Si(110):H (1 H per top Si), etch step (*Si)(*SiH)2SiCl + HCl(g) → (*SiH)2SiCl2 + *SiH (HCl breaking the Si-Si back bond), simulation cell of 1.25 nm² | HSE06-D3(BJ)//r2SCAN+rVV10 (remark: r2SCAN+rVV10 missed its lab check on barriers) | barrier height ΔE‡ above the adsorbed pre-reaction complex 2.28 eV | ΔE‡ measured from the separated reactants 2.07 eV | activation energy of the reverse reaction 2.43 eV
β-Si3N4(0001) with 6.0 NH2 and 6.0 NH per nm², etch step (*N)2(*NH)Si(SH) + HF(g) + H2O(g) → (*N)2(*NH)SiF + H2O(g) + H2S(g) (HF replacing SH, with H2O as the proton's relay), 1.50 nm² cell | RPBE//r2SCAN+rVV10 (remark: r2SCAN+rVV10 missed its lab check on barriers; a barrierless path may exist; a higher saddle may lie on the way; a lower adsorbed state, with the proton already passed, may exist) | barrier height ΔE‡ above the adsorbed pre-reaction complex 1.91 eV
rebonded SB-stepped Si(001)-2×1 surface (otherwise bare), reaction CH3* + H* → CH4(g) (recombinative desorption) at the two atoms of the upper terrace's last dimer (Si-CH3 and Ge-H), A = 4.73 nm² per surface cell | HSE06-D3(BJ)//r2SCAN+rVV10 (remark: r2SCAN+rVV10 missed its lab check on barriers; a structure isn't fully relaxed; its electronic state is in doubt; the steps were kept buckled, though a level form with spins is lower in some methods) | forward reaction barrier, E_a,fwd 2.53 eV | reverse activation energy from the adsorbed products 1.17 eV
α-cristobalite SiO2(101) with 4.9 single silanols per nm², reaction O-Mo(NtBu)2(NMe2)* → O-MoH(NtBu)2* + MeN=CH2 (β-hydride elimination; following O-H* + Mo(NtBu)2(NMe2)2 → O-Mo(NtBu)2(NMe2)* + HNMe2; the grafted Mo is bonded to one O of the surface), 1.63 nm² cell | HSE06-D3(BJ)//r2SCAN+rVV10 (remark: not checked against measurements) | forward reaction barrier, E_a,fwd 2.33 eV | reverse activation energy from the adsorbed products 0.58 eV | overall reaction barrier, maximum energy rise from any state to a subsequent state, including product desorption 2.33 eV